Simulation summary

CdHgTe2 (space group P-4m2), Sb substituting for Te, 1 in 16
functional: PET-OMAD-S (machine-learned potential)
substitutional energy: 0.96 eV

Ir3O8Rh (space group Cmmm), point defect Cl(O) (site 2 of 3), 1 out of 16
functional: PBE
remark: doubtful: it includes the strain energy of another functional's geometry
substitutional energy: 2.91 eV

HfN3TiZr (space group P3m1), point defect B(N) (next to 3 Hf and 3 Zr), 1 out of 12
functional: SCAN
remark: doubtful: it includes the strain energy of another functional's geometry
substitutional energy: 2.64 eV

Al5As6Ga (space group Pmm2), point defect S(As) (site 3 of 4), 1 out of 24
functional: PET-OMat-S (machine-learned potential)
substitutional energy: -0.40 eV